Computed values

Within r2SCAN+rVV10, wz-ZnO with a cation-site Cd concentration of 8.33% ((0001) film, -2% biaxial strain, Zn44Cd4O48 SQS cell, homogeneous polarization switching via the h-BN-like structure) (remark: not checked against measurements) is found to have a switching barrier of 345.9 meV per formula unit, an energy of the reversed state relative to the start, with the dopants left in place of 0.0 meV per formula unit and a spontaneous polarization (half the charge switched along c) of 92.5 μC/cm². A Ga atom (bonded to 4 O at 1.80 to 1.88 Å) in Ga-Zn-O in the amorphous phase (Ga:Zn at. ratio 1:2) (pristine structure from quench run 6) was studied in r2SCAN with semicore states (remark: such values missed their lab check; a learned potential made the glass; the sign means little, as η is near 1), where its quadrupole coupling C_Q of ⁷¹Ga equals -12.9 MHz. a 2-atom Nb cluster on bare CoSi2(111), ending in a Si-Co-Si trilayer (minimum-energy surface-parallel geometry) was studied in r2SCAN+rVV10, where its shortest Nb-Nb distance within the cluster equals 2.49 Å, its shortest distance to a surface Co atom equals 2.27 Å, its net Bader charge on the cluster equals 1.43 e, its net Hirshfeld spin moment on the cluster equals 0.9 μB and its adhesion energy against the free cluster frozen in this shape (positive if bound) equals 10.06 eV. The band of the C-C stretch of CH bonded to two C and Ru (mixed with the bend of CH bonded to two C and Ru; scissor of CH2 bonded to two C; one mode per cell) at the reacting site after the step Ru(chd)(CO)3 → Ru(chd)(CO)2* + CO (chd = 1,3-cyclohexadiene) on hydroxyl-terminated α-Al2O3(0001) (15.3 μ-OH/nm²) (cell area 1.4 nm²) was studied in rev-vdW-DF2 (remark: the product may have lower forms), where its mean length of the stretching bonds equals 1.420 Å. Fe on Ga's site next to interstitial Li in wurtzite GaN (space group P63mc) (charge 0, spin 2, about Cs symmetry, nucleus: Ga with 4 N at 1.91 to 1.97 Å, 3.19 Å from the atom with the most spin) was studied in DFT-HSE06 (remark: the isotropic part lacks core polarization), where its isotropic ⁶⁹Ga hyperfine coupling a equals 9.18 MHz and its axial ⁶⁹Ga hyperfine coupling b (A∥ = a + 2b) equals 0.82 MHz. Within PBE0-D3(BJ)//ωB97X-D3(BJ), the gas-phase ligand-exchange reaction SiH2I2 + TiCl4 → SiHClI2 + TiHCl3 (remark: not checked against measurements) is found to have a reaction enthalpy at 298 K of 86.1 kJ/mol. Within DFT-PBEsol, H at the Σ5 symmetric tilt grain boundary on the (210) plane with [001] tilt axis in fcc Ag (1 solute atom per 0.75 nm²) (remark: only its sign in r2SCAN was checked against measurements) is found to have a Rice-Wang change in the work of separation per solute atom (negative if embrittling) (solute left where the cleavage finds it) of -0.38 eV. The etch step *TaOF + *F → TaOF2(g) (the Ta is an adatom, and takes F from the terrace) on Ta(110) with 3.3×10¹⁴ cm⁻² F adsorbed on the terrace (1.23 nm² surface cell) was studied in transition-state theory on rev-vdW-DF2//r2SCAN+rVV10 (remark: not checked against measurements; its electronic state is in doubt; the products lie above the transition state), where its log10 of the rate constant of crossing the barrier in s⁻¹ (25 °C) equals -1.9, its log10 of the rate constant of crossing the barrier in s⁻¹ (250 °C) equals 4.4 and its log10 of the rate constant of crossing the barrier in s⁻¹ (600 °C) equals 7.8.